Computed values

With Boltzmann equation in r2SCAN, we obtain for rhombohedral Bi2MgCs4 (R-3m) (temperature: 300) a r2SCAN direction-averaged lattice thermal conductivity κL at 300 K of 0.41 W/mK, a minimum over directions of the lattice thermal conductivity κl at 300 K from r2SCAN Boltzmann transport of 0.33 W/mK, a r2SCAN Boltzmann-transport lattice thermal conductivity anisotropy (highest/lowest direction) at 300 K of 1.35, a mean relative phonon linewidth at 300 K (BTE, r2SCAN) of 5.61 % and a fraction of the phonon thermal conductivity carried by interband tunneling at 300 K (r2SCAN BTE) of 12.73 %.
With Boltzmann equation in r2SCAN, we obtain for SiTe2 (I-42d) (temperature: 300) a r2SCAN direction-averaged lattice thermal conductivity κL at 300 K of 3.26 W/mK, a minimum over directions of the lattice thermal conductivity κl at 300 K from r2SCAN Boltzmann transport of 3.09 W/mK, a r2SCAN Boltzmann-transport lattice thermal conductivity anisotropy (highest/lowest direction) at 300 K of 1.17, a mean relative phonon linewidth at 300 K (BTE, r2SCAN) of 0.72 % and a fraction of the phonon thermal conductivity carried by interband tunneling at 300 K (r2SCAN BTE) of 1.61 %.
Calculations on CsAl3GeSb2 (P42/mmc) (temperature: 300) with Boltzmann equation in r2SCAN yield a r2SCAN direction-averaged lattice thermal conductivity κL at 300 K of 1.65 W/mK, a minimum over directions of the lattice thermal conductivity κl at 300 K from r2SCAN Boltzmann transport of 1.55 W/mK, a r2SCAN Boltzmann-transport lattice thermal conductivity anisotropy (highest/lowest direction) at 300 K of 1.18, a mean relative phonon linewidth at 300 K (BTE, r2SCAN) of 1.81 % and a fraction of the phonon thermal conductivity carried by interband tunneling at 300 K (r2SCAN BTE) of 6.81 %.
Calculations on RbSnBi (C2221) (temperature: 300) with Boltzmann equation in r2SCAN yield a r2SCAN direction-averaged lattice thermal conductivity κL at 300 K of 0.27 W/mK, a minimum over directions of the lattice thermal conductivity κl at 300 K from r2SCAN Boltzmann transport of 0.26 W/mK, a r2SCAN Boltzmann-transport lattice thermal conductivity anisotropy (highest/lowest direction) at 300 K of 1.08, a mean relative phonon linewidth at 300 K (BTE, r2SCAN) of 4.48 % and a fraction of the phonon thermal conductivity carried by interband tunneling at 300 K (r2SCAN BTE) of 14.08 %.
With Boltzmann equation in r2SCAN, we obtain for orthorhombic ordered Cs0.5Rb0.5IrTaO6 (Imm2) (temperature: 300) (remark: without scattering by spins) a r2SCAN direction-averaged lattice thermal conductivity κL at 300 K of 2.39 W/mK, a minimum over directions of the lattice thermal conductivity κl at 300 K from r2SCAN Boltzmann transport of 2.23 W/mK and a r2SCAN Boltzmann-transport lattice thermal conductivity anisotropy (highest/lowest direction) at 300 K of 1.19.
With Boltzmann equation in r2SCAN, we obtain for Ba3GaN3 (P63/m) (temperature: 300) a r2SCAN direction-averaged lattice thermal conductivity κL at 300 K of 2.34 W/mK, a minimum over directions of the lattice thermal conductivity κl at 300 K from r2SCAN Boltzmann transport of 1.86 W/mK, a r2SCAN Boltzmann-transport lattice thermal conductivity anisotropy (highest/lowest direction) at 300 K of 1.77, a mean relative phonon linewidth at 300 K (BTE, r2SCAN) of 3.22 % and a fraction of the phonon thermal conductivity carried by interband tunneling at 300 K (r2SCAN BTE) of 9.60 %.
Calculations on Mn2GaGe2N5 (C222) (temperature: 300) with Boltzmann equation in r2SCAN (remark: without scattering by spins) yield a r2SCAN direction-averaged lattice thermal conductivity κL at 300 K of 43.8 W/mK, a minimum over directions of the lattice thermal conductivity κl at 300 K from r2SCAN Boltzmann transport of 40.33 W/mK and a r2SCAN Boltzmann-transport lattice thermal conductivity anisotropy (highest/lowest direction) at 300 K of 1.14.
Calculations on tetragonal Ga2ZnGeP4 (I-4) (temperature: 300) with Boltzmann equation in r2SCAN yield a r2SCAN direction-averaged lattice thermal conductivity κL at 300 K of 60.1 W/mK, a minimum over directions of the lattice thermal conductivity κl at 300 K from r2SCAN Boltzmann transport of 56.18 W/mK, a r2SCAN Boltzmann-transport lattice thermal conductivity anisotropy (highest/lowest direction) at 300 K of 1.11, a mean relative phonon linewidth at 300 K (BTE, r2SCAN) of 0.59 % and a fraction of the phonon thermal conductivity carried by interband tunneling at 300 K (r2SCAN BTE) of 0.25 %.
With Boltzmann equation in r2SCAN, we obtain for orthorhombic MoBe2O4 (Pnma) (temperature: 300) (remark: without scattering by spins) a r2SCAN direction-averaged lattice thermal conductivity κL at 300 K of 5.3 W/mK.
With Boltzmann equation in r2SCAN, we obtain for trigonal GaGe4As (P3m1) (temperature: 300) a r2SCAN direction-averaged lattice thermal conductivity κL at 300 K of 41.5 W/mK, a minimum over directions of the lattice thermal conductivity κl at 300 K from r2SCAN Boltzmann transport of 38.11 W/mK, a r2SCAN Boltzmann-transport lattice thermal conductivity anisotropy (highest/lowest direction) at 300 K of 1.13, a mean relative phonon linewidth at 300 K (BTE, r2SCAN) of 0.46 % and a fraction of the phonon thermal conductivity carried by interband tunneling at 300 K (r2SCAN BTE) of 0.37 %.
Calculations on orthorhombic TiSc2O5 (Cmcm) (temperature: 300) with Boltzmann equation in r2SCAN yield a r2SCAN direction-averaged lattice thermal conductivity κL at 300 K of 9 W/mK, a minimum over directions of the lattice thermal conductivity κl at 300 K from r2SCAN Boltzmann transport of 8.13 W/mK, a r2SCAN Boltzmann-transport lattice thermal conductivity anisotropy (highest/lowest direction) at 300 K of 1.17, a mean relative phonon linewidth at 300 K (BTE, r2SCAN) of 2.54 % and a fraction of the phonon thermal conductivity carried by interband tunneling at 300 K (r2SCAN BTE) of 7.60 %.
With Boltzmann equation in r2SCAN, we obtain for RuBeSi (Fdd2) (temperature: 300) a r2SCAN direction-averaged lattice thermal conductivity κL at 300 K of 24.2 W/mK, a minimum over directions of the lattice thermal conductivity κl at 300 K from r2SCAN Boltzmann transport of 20.67 W/mK, a r2SCAN Boltzmann-transport lattice thermal conductivity anisotropy (highest/lowest direction) at 300 K of 1.34, a mean relative phonon linewidth at 300 K (BTE, r2SCAN) of 0.65 % and a fraction of the phonon thermal conductivity carried by interband tunneling at 300 K (r2SCAN BTE) of 0.94 %.
Calculations on monoclinic GaZnGeN3 (P2_1) (temperature: 300) with Boltzmann equation in r2SCAN yield a r2SCAN direction-averaged lattice thermal conductivity κL at 300 K of 75.4 W/mK, a minimum over directions of the lattice thermal conductivity κl at 300 K from r2SCAN Boltzmann transport of 71.74 W/mK, a r2SCAN Boltzmann-transport lattice thermal conductivity anisotropy (highest/lowest direction) at 300 K of 1.10, a mean relative phonon linewidth at 300 K (BTE, r2SCAN) of 0.52 % and a fraction of the phonon thermal conductivity carried by interband tunneling at 300 K (r2SCAN BTE) of 0.46 %.
Calculations on zinc-blende RuC (temperature: 300) with Boltzmann equation in r2SCAN yield a r2SCAN direction-averaged lattice thermal conductivity κL at 300 K of 134.0 W/mK, a minimum over directions of the lattice thermal conductivity κl at 300 K from r2SCAN Boltzmann transport of 133.99 W/mK, a r2SCAN Boltzmann-transport lattice thermal conductivity anisotropy (highest/lowest direction) at 300 K of 1.00, a mean relative phonon linewidth at 300 K (BTE, r2SCAN) of 0.26 % and a fraction of the phonon thermal conductivity carried by interband tunneling at 300 K (r2SCAN BTE) of 0.09 %.
Calculations on Ni4Ta2O9 (P-3c1) (temperature: 300) with Boltzmann equation in r2SCAN (remark: without scattering by spins) yield a r2SCAN direction-averaged lattice thermal conductivity κL at 300 K of 8.1 W/mK, a minimum over directions of the lattice thermal conductivity κl at 300 K from r2SCAN Boltzmann transport of 8.02 W/mK and a r2SCAN Boltzmann-transport lattice thermal conductivity anisotropy (highest/lowest direction) at 300 K of 1.01.
Calculations on monoclinic VLiO3 (P2_1/c) (temperature: 300) with Boltzmann equation in r2SCAN yield a r2SCAN direction-averaged lattice thermal conductivity κL at 300 K of 1.62 W/mK, a minimum over directions of the lattice thermal conductivity κl at 300 K from r2SCAN Boltzmann transport of 1.17 W/mK, a r2SCAN Boltzmann-transport lattice thermal conductivity anisotropy (highest/lowest direction) at 300 K of 2.00, a mean relative phonon linewidth at 300 K (BTE, r2SCAN) of 7.50 % and a fraction of the phonon thermal conductivity carried by interband tunneling at 300 K (r2SCAN BTE) of 42.00 %.